First-principles data

Crystal	Symmetry	Functional	Remark	Result
Fe₂AgMg₃	P4/mmm, #123	MACE-MPA-0 (machine-learned potential)	without LO-TO splitting	highest-frequency Γ mode without LO–TO splitting 241 1/cm
C₁₀H₅ClF₂N₂OS	P1̄, #2	PBE0-1/3	-	computed lowest direct band-gap energy E_dir 4.985 eV
FeGaO4	I41md	r2SCAN meta-GGA	-	magnetic moment 0.00 μB/atom
FeHf₂Si₂	P4/mbm, #127	PET-OMat-S (machine-learned potential)	-	formation energy from the elements -0.72 eV per atom